Simulation summary

Within HSE06+D3(BJ), a neutral Ga vacancy (site 4 of 4) in Ga4Se3S (Pmn21) (32-atom cell, from the pure elements) (remark: doubtful: it includes the strain energy of another functional's geometry) is found to have an E$_{f}$ of 3.23 eV.

Within DFT (r2SCAN), Sn substituting for As in B3As2Sb (I-4m2) (1 in 10) is found to have a length of lattice vector a of 3.517 Å, a lattice constant c of 14.95 Å, an average nearest-neighbor distance at the 4-coordinate dopant site of 2.258 Å and a change in average atomic volume of 1.760 %.

Within vdW-DF-C09, molybdenum incorporated on the silver sublattice in silver dicyanamide (Pnma, no. 62) (1 out of 8) is found to have a net spin magnetic moment per cell of 5 μ_B.

CaAsP (Pm) was studied in MACE-MPA-0 (machine-learned potential), where its K$_{0}$ equals 48 GPa.

Within hybrid DFT (HSE06), the (11-20) facet of Ga$_{4}$AlN$_{2}$P$_{3}$ (R3m, no. 160) (thickness t = 7.2 Å) is found to have an electron affinity χ of 3.94 eV.

CoNi3B4 (Cm) was studied in DFT (r2SCAN), where its mass per unit volume equals 7.383 g/cc, its mean distance to the closest neighbouring atom equals 1.929 Å, its length of lattice vector a equals 5.808 Å, its unit-cell parameter b equals 5.937 Å, its lattice constant c equals 3.909 Å and its conventional-cell β equals 111.8 deg.

An ultrathin sheet of 2H-tin disulfide (P-3m1, no. 164) (2L) was studied in PBEsol+D3, where its hole effective mass m$_{h}$* harmonically averaged over directions equals 1.136 m₀.

Neutral antisite manganese on the copper sublattice in CuMn$_{2}$Se$_{4}$ (Fd-3m, no. 227) (28-atom supercell) was studied in HISS, where its net spin magnetic moment per cell equals 34 μ_B and its largest local spin magnetic moment μ$_{spin}$ equals 4.440 μ_B.

Within hybrid DFT (HSE06), Zr$_{4}$SiC$_{2}$P (P-6m2, no. 187) (remark: doubtful: it includes the strain energy of another functional's geometry) is found to have a formation energy per atom of -1.07 eV atom⁻¹.

Within DFT (PBEsol), the (110) facet of MnFe$_{2}$Ga (Fm-3m, no. 225) (thickness t = 7.9 Å) (remark: not the ground state) is found to have a magnetic moment per atom of 0.90 μ_B/atom.

The (100) surface of In2PSb (Ima2) (10.9 Å film) was studied in hybrid DFT (HSE06), where its electron affinity χ equals 3.95 eV.

Within HSE12s, an ultrathin sheet of BaPb$_{2}$C$_{2}$O$_{6}$F$_{2}$ (R-3m, no. 166) (3L) is found to have an electron affinity χ of 1.05 eV.

Within DFT (PBEsol), indium incorporated on the germanium sublattice in alpha-cristobalite germanium dioxide (1 out of 8) is found to have a substitution energy of 3.53 eV.

Within DFT (PBEsol), the (010) facet of Zr$_{2}$Mo$_{3}$Si$_{4}$ (P2$_{1}$/c, no. 14) (thickness t = 13.4 Å) is found to have a surface energy σ of 2.52 J/m2.

Phosphorus incorporated on the tellurium sublattice in Co$_{2}$PtTe$_{4}$ (I4$_{1}$/amd, no. 141) (1 out of 16) was studied in DFT (r2SCAN), where its length of lattice vector a equals 7.543 Å, its lattice constant c equals 10.68 Å, its average nearest-neighbor distance at the 4-coordinate dopant site equals 2.310 Å and its change in average atomic volume equals -2.077 %.

Within hybrid DFT (HSE06), the (100) facet of MnAuO$_{3}$ (P2$_{1}$/m, no. 11) (thickness t = 17.8 Å) (remark: not the ground state) is found to have a largest local spin magnetic moment μ$_{spin}$ of 3.465 μ_B.

Within DFT (PBEsol), the (100) facet of ScAg$_{8}$ (I4/mmm, no. 139) (thickness t = 8.6 Å) is found to have a surface energy σ of 1.18 J/m2.

A (100) film of FeRh2Ge (about 8 Å thick (on the ordered crystal's own axes), with Co for the outermost Fe) was studied in DFT (r2SCAN), where its work function φ equals 4.72 eV.

Within DFT (r2SCAN), a neutral sulfur monovacancy in beta-cobalt sulfate (48-atom supercell) (remark: not the ground state) is found to have a net spin magnetic moment per cell of 26 μ_B and a largest local spin magnetic moment μ$_{spin}$ of 2.696 μ_B.

Sc5BiTe4 (Immm) was studied in DFT (PBEsol), where its lowest q = 0 optical phonon frequency ν$_{opt}$ (minus sign if imaginary) equals -25.76 cm-1.

Within DFT (r2SCAN), La3Zn2Sn2 (Immm) is found to have a density of states N(E) averaged over approximately E$_{F}$ ± 0.4 eV of 0.765 states/eV per atom.

Fr2Na3I5 (C2/m) was studied in HSE03, where its computed minimum direct energy gap equals 4.202 eV and its hole effective mass m$_{h}$* harmonically averaged over directions equals 0.996 m₀.

The (110) facet of Zr$_{3}$Fe$_{2}$Ir (P4/mmm, no. 123) (thickness t = 4.5 Å) was studied in PET-OMat-S (machine-learned potential), where its surface energy σ equals 1.50 J/m2.

Within DFT (r2SCAN), YFe4As2 (P42/mnm) (remark: doubtful) is found to have a G$_{VRH}$ of 21.97 GPa, a Hill-averaged Young's modulus of 62.27 GPa, a stiffness matrix element C11 of 172.1 GPa, a stiffness matrix element C12 of 79.29 GPa, a stiffness matrix element C13 of 109.2 GPa and a stiffness matrix element C33 of 206.5 GPa.

Within hybrid DFT (HSE06), the (100) facet of KAgInCl$_{6}$ (C2, no. 5) (thickness t = 13.8 Å) is found to have an electron affinity χ of 6.75 eV.

KLi$_{2}$AcBi$_{2}$ (P-3m1, no. 164) was studied in r²SCAN+SOC, where its electron effective mass equals 0.60 m₀.

Within DFT (PBEsol), the (100) facet of MgTiIrPt (I-4m2, no. 119) (thickness t = 4.1 Å) is found to have a density of states N(E) averaged over approximately E$_{F}$ ± 0.2 eV of 0.643 states/eV per atom.

Within HSE12, Ir$_{3}$Ni$_{5}$ (Cmmm, no. 65) is found to have a density of states N(E) averaged over approximately E$_{F}$ ± 0.4 eV of 0.654 states/eV per atom.

Pu2TaRh9 (P-3m1) was studied in PET-OMat-S (machine-learned potential), where its V/N equals 15.7 Å³/atom.

Ba$_{2}$VO$_{4}$ (Fmmm, no. 69) was studied in hybrid DFT (HSE06), where its largest local spin magnetic moment μ$_{spin}$ equals 0.973 μ_B.

The (10-10) facet of TaCrGe (P-62m, no. 189) (thickness t = 17.4 Å) was studied in DFT (PBEsol), where its density of states N(E) averaged over approximately E$_{F}$ ± 0.2 eV equals 0.588 states/eV per atom, its spin polarization ratio near the Fermi energy equals -6.66 % and its largest local spin magnetic moment μ$_{spin}$ equals 1.917 μ_B.

Within SevenNet-l3i5 (machine-learned potential), Sc$_{4}$AuGa$_{3}$ (P4/mmm, no. 123) is found to have a K$_{0}$ of 80 GPa.